Simulation summary

formula	case	method	remark	elastic stiffness constant C44 [GPa]	elastic stiffness constant C55 [GPa]	elastic stiffness constant C66 [GPa]
polar orthorhombic (Pca21) ZrO2 with Nb on 6.25% of the cation sites and N on 3.12% of the anion sites	stress-free, one quasi-random Zr30Nb2O62N2 cell, single domain, axis 1 the long one and 3 along the polarization as counted from fluorite	LDA	not checked against measurements	86	92	128
polar orthorhombic (Pca21) Hf0.5Zr0.5O2 with Be on 3.12% of the cation sites and compensating vacancies on 1.56% of the O sites	stress-free, one quasi-random Zr16Hf15BeO63 cell, single domain, axis 1 the long one and 3 along the polarization as counted from fluorite	r²SCAN	not checked against measurements	85	76	113
polar orthorhombic (Pca21) ZrO2 with Er on 6.25% of the cation sites and compensating vacancies on 1.56% of the O sites	(001) film at -2% biaxial strain, one quasi-random Zr30Er2O63 cell, single domain, axis 1 the long one and 3 along the polarization as counted from fluorite	r2SCAN+rVV10	not checked against measurements	85	86	128
polar orthorhombic (Pca21) Hf0.5Zr0.5O2 with Y on 6.25% of the cation sites and compensating vacancies on 1.56% of the O sites	(111) film at -2% biaxial strain, one quasi-random Hf15Zr15Y2O63 cell, single domain, axis 1 the long one and 3 along the polarization as counted from fluorite	r2SCAN+rVV10	not checked against measurements	88	88	125